Computed values

ZnCoFe4O8 (F-43m) by r²SCAN+U → elastic constant (C11) 252 GPa, elastic constant (C12) 150 GPa, elastic constant (C44) 94.7 GPa
MgCrO4·11H2O (P-1) by r²SCAN+rVV10 shifted to the HSE06 gap → refractive index at 589 nm (at 36° from b) 1.57, refractive index at 589 nm (at 38° from a) 1.59, refractive index at 589 nm (at 39° from c) 1.60
monoclinic Rb2CaUTe4 (P2/m) by r²SCAN+rVV10 → electron mass (at 13° from a) 6.4 m_e, electron mass (along b) 13 m_e, electron mass (at 13° from the normal to the ab plane) 24 m_e
orthorhombic Ca3Ir4Si4 (Immm) by DFT-r2SCAN → electrons per atom (filled shells, Ir 5d) 8.3, band centre from the Fermi level (filled shells, Ir 5d) -2.96 eV, electrons per atom (filled shells, Si 3p) 3.0, band centre from the Fermi level (filled shells, Si 3p) -3.68 eV
tetragonal CeRh2P2 (P4/nmm) by DFT-r2SCAN → states at the Fermi level per eV per atom of its element (Ce 5d) 0.22, states at the Fermi level per eV per atom of its element (Ce 4f) 1.52, states at the Fermi level per eV per atom of its element (Rh 4d) 0.36, states at the Fermi level per eV per atom of its element (P 3p) 0.18
Cs3LiNp3Se8 (R-3m) by r²SCAN+rVV10 → field gradient Vzz (Cs) -12.2 ×10²¹ V/m², field gradient's asymmetry (Cs) 0.62, quadrupole coupling size (Cs) 1.01 MHz, highest NQR line (Cs) 0.209 MHz, field gradient Vzz (Li) 0.024 ×10²¹ V/m², field gradient's asymmetry (Li) 0.08
cubic La4CuAl3O12 (Im-3m) by DFT-r2SCAN → electrons per atom (filled shells, Al 3p) 0.6, band centre from the valence band top (filled shells, Al 3p) -4.07 eV, electrons per atom (filled shells, O 2p) 5.0, band centre from the valence band top (filled shells, O 2p) -2.30 eV
tetragonal thorium oxytelluride (P4/nmm) by DFT-r2SCAN → mean electron mass 0.49 electron masses
orthorhombic ScTi2Sn (Cmcm) by DFT-r2SCAN → permittivity at 633 nm (ε1) 1.4, permittivity at 633 nm (ε2) 25
triclinic Ag2SbTe2 (P-1) by r²SCAN+rVV10 → mean Bader charge (Ag) 0.14 e, mean Bader charge (Sb) 0.34 e, mean Bader charge (Te) -0.31 e
rhombohedral SrCo12B6 (R-3m) by DFT-r2SCAN → mean Bader charge (Sr) 1.38 e, mean Bader charge (Co) 0.08 e, mean Bader charge (B) -0.39 e
RbRu(NH3)6(ClO4)2Cl2 (R-3) by r²SCAN+rVV10 → quadrupole coupling size (Ru) 255 MHz, highest NQR line (Ru) 76.5 MHz, field gradient Vzz (N) -3.56 ×10²¹ V/m², field gradient's asymmetry (N) 0.05, quadrupole coupling size (N) 1.76 MHz, highest NQR line (N) 1.34 MHz
tetragonal americium arsenate (I41/a) by DFT-r2SCAN → mean Bader basin volume (Am) 16.8 Å³, mean Bader basin volume (As) 7.0 Å³, mean Bader basin volume (O) 12.9 Å³
orthorhombic Ba8PtAu3 (C222) by DFT-r2SCAN → bulk modulus 15 GPa
tetragonal Ca2RhIr3Ge4 (P-4m2) by DFT-r2SCAN → nearest neighbours (Ir–Ge) 2.46 Å, nearest neighbours (Rh–Ge) 2.47 Å, nearest neighbours (Ca–Ir) 3.22 Å
tetragonal BaYMn2S5 (P4/mmm) by DFT-r2SCAN → mean Bader charge (Ba) 1.56 e, mean Bader charge (Y) 2.07 e, mean Bader charge (Mn) 1.26 e, mean Bader charge (S) -1.23 e